We ran rev-vdW-DF2 on LaFCl<sub>2</sub> (space group R3m) (under 4 GPa) (remark: doubtful: two programs disagree under rev-vdW-DF2) and found that its electron effective mass m* is 1.11 m₀.
We ran r²SCAN+D3(BJ) on C<sub>6</sub>H<sub>3</sub>I<sub>2</sub>NSe<sub>3</sub> (space group P-1) ([010] axis strained uniaxially by +1.5%) and found that its mean atomic volume is 18.3 Å³/atom.
We ran HSE03 on the Ta-Ir compound TaIr<sub>7</sub> (space group Fm-3m) and found that its density of states within about 0.2 eV of the Fermi energy is 0.481 states/eV per atom.
When CsBiH (cesium bismuth hydride) (space group C2/m) is calculated with DFT (r2SCAN), the formation energy per atom is -0.26 eV per atom.
We ran MACE-MPA-0 (machine-learned potential) on MgIn<sub>2</sub>SiO<sub>6</sub> (space group R-3) (remark: without LO-TO splitting) and found that its highest phonon wavenumber at q = 0 (without LO–TO splitting) is 710 cm-1.
When Ti2NbMoSe8 (space group Cm) (+1.5% biaxial strain in the (100) plane) is calculated with rVV10, the net magnetization is 0.08 Bohr magnetons per atom.
We ran hybrid DFT (HSE06) on Mn8Te3Se5 (space group Cm) (remark: not the ground state) and found that its net magnetization is 2.37 Bohr magnetons per atom.
When HfSn<sub>4</sub>Se<sub>10</sub> (hafnium tin selenide) (space group P-3m1) ([1-100] axis strained uniaxially by -3%) is calculated with r²SCAN+D3(BJ), the E<sub>strained</sub> − E<sub>unstrained</sub> is 8.165 meV/atom and the uniaxial stress (tension positive) is -3.318 GPa.